First-principles data

With DFT-r2SCAN, we obtain for an intact H2 molecule in the interstitial space of amorphous In–Ga–Zn oxide (In/Ga/Zn = 3/1/1) (Fermi level at the CBM, referenced to gas-phase H2) (remark: a learned potential made the glass; not checked against measurements) an intact-H2 formation energy standard deviation (over sites next to voids, defect charge 0) of 0.10 eV. Calculations on the recoil ejection of OH from the surface of hydroxylated monoclinic HfO2(001), with 7.6 bridging OH per nm² (T = 0 K, supercell area 1.06 nm², one trajectory following a 7.952 eV outward normal recoil of the whole OH species, with its O atom 0.51 Å deeper than the topmost atom and 2 O–Hf bonds to the surface) with r2SCAN molecular dynamics yield an OH kinetic energy perpendicular to the surface at 5.79 fs of 6.92 eV, an OH kinetic energy perpendicular to the surface at 12.15 fs of 5.26 eV, an OH kinetic energy perpendicular to the surface at 19.34 fs of 3.93 eV, an OH kinetic energy perpendicular to the surface at 26.09 fs of 3.11 eV, an OH kinetic energy perpendicular to the surface at 35.02 fs of 2.42 eV and an OH kinetic energy perpendicular to the surface at 45.38 fs of 1.95 eV. Calculations on SiI3CH3 adspecies on the Si-terminated (011) surface of PtSi (cell axes b < a < c) with r2SCAN+rVV10//rev-vdW-DF2 (remark: the same calculation in rev-vdW-DF2 missed its lab check on binding energies) yield a harmonic ΔG_ads at 200 °C, 10 Pa of 0.60 eV, a harmonic ΔG_ads at 300 °C, 10 Pa of 0.87 eV and a harmonic ΔG_ads at 400 °C, 10 Pa of 1.13 eV. Calculations on the aqueous cleavage of the Si-P bond of SiH2(OH)-PH2 (a cluster model of phosphorus-doped silicon) by HF (3 further explicit waters, etchant at 1 mol/L, associative path) with B3LYP-D4/C-PCM (remark: this method missed its lab check) yield an increase in Gibbs energy at 25 °C across the pair of points setting the barrier in ωB97M-V of 62.5 kJ mol⁻¹. Calculations on sphalerite-type GaN with Ca and Zr occupying 25% and 25% of the cation sublattice, respectively (cell and ions relaxed to zero stress, single Ga24Ca12Zr12N48 SQS cell) with DFT (LDA) (remark: not checked against measurements) yield a relative energy (wurtzite phase = 0) of 105.9 meV per formula unit. Calculations on a single Ru adatom on fcc Co(111) with RPBE (remark: the same calculation in r2SCAN+rVV10 missed its lab check on barriers) yield a lowest hopping diffusion barrier of 0.106 eV. With r2SCAN + T-matrix and Boltzmann transport, we obtain for a silicon atom occupying a gallium lattice site in α-Ga2O3 (q = +1, without phonon-carrier scattering, orientational average) (remark: this method missed its lab check on dopants that give free carriers; the defect's scattering is probably a little low) a lattice thermal conductivity κ_L (300 K, 1e17 defects/cm³) of 16.3 W/m-K, a lattice thermal conductivity κ_L (300 K, 1e18 defects/cm³) of 16.3 W/m-K, a κ_ph (T = 300 K, n_def = 1 × 10¹⁹ cm⁻³) of 16.2 W/m-K, a lattice thermal conductivity at room temperature for a defect concentration of 1 × 10²⁰ cm⁻³ of 15.4 W/m-K and a lattice part of the thermal conductivity at room temperature with 1 × 10²¹ defects per cm³ of 11.4 W/m-K. Calculations on a strontium atom occupying a gallium lattice site in GaInZnO4 (space group R3m) (chemical potentials referenced to the elemental phases) with r2SCAN with HSE06 band edges (remark: not converged with the cell's size; not checked against measurements) yield a formation energy (E_F = E_g/2) of 1.25 eV and a lowest-formation-energy charge state at midgap of -1 e. Calculations on Be on Si's site in 4H-SiC (space group P63mc) (on the hexagonal site of Si, net spin 2 μB at charge 0 and 1 μB at charge -1) with DFT-r2SCAN (remark: the spin is unsure; from an extrapolated curve; such barriers missed their lab check, and real ones can be far lower) yield a classical activation energy for hole capture at charge -1, from the CC diagram of 0.00 eV. With scalar-relativistic r2SCAN, we obtain for an isolated pair of neutral Cr and Co atoms (lowest electronic state found) an energy of the highest occupied orbital at an internuclear distance of 1.1 Å of -3.59 eV, an energy of the highest occupied orbital at an internuclear distance of 1.2 Å of -3.65 eV, an energy of the highest occupied orbital at an internuclear distance of 1.3 Å of -3.70 eV, an energy of the highest occupied orbital at an internuclear distance of 1.4 Å of -3.70 eV, an energy of the highest occupied orbital at an internuclear distance of 1.5 Å of -2.78 eV and an energy of the highest occupied orbital at an internuclear distance of 1.6 Å of -3.05 eV. With r2SCAN+rVV10, we obtain for Ru adatom on a free-standing GaS monolayer containing a single top-layer S vacancy (at the site where it settles coming from above) a Bader charge on the Ru atom of -0.04 e, a Hirshfeld magnetic moment of Ru of 1.85 Bohr magnetons, a N↑ − N↓ of 2 Bohr magnetons and a closest Ru–Ga distance of 2.42 Å. With optB88-vdW//rev-vdW-DF2, we obtain for the reaction Si2H6* + I* → SiH3SiH2* + HI* on Mo(111) (remark: not checked against measurements) a ΔE of reaction with adsorbates at infinite separation of 1.03 eV. With r2SCAN+rVV10, we obtain for orthorhombic antipolar HfO2 (space group No. 61, Pbca) containing strontium on 3.12% of its cation sites and charge-balancing oxygen vacancies on 1.56% of its O sites (coherent with the (111) plane of the polar phase at +3% biaxial strain, in its own most stable orientation, one SQS supercell (Hf31SrO63)) an average Bader charge of Sr of 1.61 e, an average Bader charge of Hf of 2.73 e and an average Bader charge of O of -1.37 e. Calculations on gaseous Ir(EtCp)2 (name: bis(ethylcyclopentadienyl)iridium) with ωB97X-D3(BJ) yield a Hirshfeld charge on Ir of 0.12 e, a Hirshfeld charge on each ethylcyclopentadienyl ligand of -0.06 e, an integrated spin density on the Ir atom (Hirshfeld partitioning) of 0.58, a lowest Hirshfeld spin population on one ethylcyclopentadienyl ligand of 0.20 and a highest Hirshfeld spin population on one ethylcyclopentadienyl ligand of 0.22. With r2SCAN ΔSCF on r2SCAN+rVV10 geometries, we obtain for a surface Si atom (bonded to 3 Si, and to Si of the adsorbate; 0.1 Å above the adsorbate-free surface's top heavy atom) beside the adsorbed product of the step Si-H* + SiH(NMe2)3 → Si-SiH(NMe2)2* + HNMe2 on 2×1-reconstructed Si(100) slab with both atoms of every dimer singly H-terminated (θ = 0.85 nm⁻²) (remark: its lab check passed, but had no case like this; the product may have lower forms) a Si 2p3/2 BE (vs. E_vac of the adsorbate-free surface, one-point calibration to experiment) of 103.80 eV, a Si 2p3/2 CLS relative to the substrate component of -0.05 eV, a Si 2p3/2 core-level shift excluding final-state screening, relative to the same line of the substrate of -0.16 eV and a final-state contribution to the Si 2p3/2 core-level shift relative to the substrate peak of 0.11 eV. With DFT (LDA), we obtain for anatase TiO2:Al,V (1 Al and 1 V at Ti sites, 16-formula-unit cell) (lowest-energy configuration found, zero stress, space group P1, axes of the ideal anatase cell with a ≤ b) (remark: not checked against measurements; the cell is polar, so this may be a frozen ferroelectric's response; includes local shifts around the defects) an ionic contribution to the polarization based on formal charges of 3.5 μC cm⁻². Calculations on t-Hf0.5Zr0.5O2:Tm (P42/nmc) with 18.8% Tm on the cation sublattice and 4.69% charge-compensating V_O on the O sublattice (cell and ions relaxed to zero stress, single Hf13Zr13Tm6O61 SQS cell) with r2SCAN+rVV10 (remark: nearer to cubic than to tetragonal) yield a V per cation of 33.52 Å^3. With r2SCAN+rVV10, we obtain for Mg on Si's site in free-standing monolayer MoSi2N4 (remark: such values missed their lab check) a charge-state transition level (−/0) referenced to the VBM of 0.42 eV, a charge-state transition level (−/0) under the CBM of 1.48 eV and a charge-state transition energy E(0/-1) on the absolute vacuum scale of -5.05 eV. Calculations on a Cl atom (bonded to B) of intact adsorbed BCl3 on F-terminated amorphous Al2O3 (7.2 F nm⁻²) (θ = 0.90 nm⁻²) with HSE06 ΔSCF on r2SCAN+rVV10 geometries (remark: not checked against measurements; one small patch, and a learned potential made the glass; the surface is metastable, as it has a lower form; partly dissociated, with a bond stretched by over 18%; at best metastable, as a reacted form is lower; a bond of the surface opens) yield a Cl 2p3/2 CLS vs. B-bonded Cl in gas-phase BCl3 of -1.28 eV. Calculations on the initial uptake of HfI4 after the inhibitor pyridine (100 Pa; a layer with a one-molecule gap in each cell wherever it stays) on bare Cu(111) versus amorphous HfO2 with 6.7 OH per nm² (precursor at 10 Pa) with transition-state theory on r2SCAN+rVV10 (no better than guessing on published processes) (remark: this method missed its lab check on sticking probabilities; first steps on ideal surfaces, not a film's selectivity; one patch of a glass that a learned potential made; this approach missed its lab check on selectivity; uptake on Cu(111) may be too low; uptake on HfO2 may be too high) yield a log10 uptake rate on Cu(111) minus log10 uptake rate on HfO2 at 150 °C of 0.0 and a log10 uptake rate on Cu(111) minus log10 uptake rate on HfO2 at 350 °C of 0.0. With transition-state theory on r2SCAN+rVV10, we obtain for MoF6 adsorbed on model native oxide of W: a-WO3, 4.1 OH nm⁻² (1.46 nm² periodic slab, gas held at 10 Pa) (remark: not checked against measurements; one patch of a glass that a learned potential made) a common logarithm of the fraction of sites occupied by the intact molecule at equilibrium at 250 °C, disregarding reactions of -7.1. With optB88-vdW//r2SCAN+rVV10, we obtain for the reaction Ru(tmm)(CO)3 → Ru(tmm)(CO)2* + CO* (Ru(tmm)(CO)3 = tricarbonyl(trimethylenemethane)ruthenium) at a full inhibitor layer of aniline (bound by aniline → C6H6N* + ½ H2; 1.9 per nm²), less one molecule per cell, on bare (0001) face of ruthenium (supercell area of 1.57 nm²) (remark: not checked against measurements) an E_TS − E(separated reactants) of -3.19 eV, a surface reaction barrier starting from the adsorbed state of -0.01 eV, an inhibitor-induced shift in transition-state energy (inhibited minus uninhibited surface, each at its best site) of -0.04 eV and a reaction energy with the products still adsorbed, referenced to the separated reactants of -3.38 eV. Calculations on Y on In's site at the antiphase boundary on (110) in InP (space group F-43m) (after sliding sideways from the ideal structure, charge 0) with DFT-r2SCAN (remark: not checked against measurements; the reference site may not be converged) yield a ΔE_seg (site adjacent to the fault plane, nearest position, negative = segregation favored) of 0.858 eV and an E_seg at the most stable site near the fault, negative for binding of -0.123 eV. With LDA on r2SCAN+rVV10 geometries, we obtain for Al_Hf–V_O pair at the 180° (100) DW in polar o-phase Hf0.5Zr0.5O2 (Pca2_1) (wall reversing the tetragonal pattern but preserving polar-layer alignment, cations ordered in alternating c planes, one defect pair per 51 Å² of wall, overall charge +1, nonpolar parent-cell positions (0, 0, 0) and (0.25, -0.25, 0.25), oxygen site with 3-fold coordination) (remark: not checked against measurements; the defect changes its form as the wall passes; uncorrected for its images' field, which can attract the wall) a magnitude of ΔE between the domains on either side of the wall of 0.013 eV.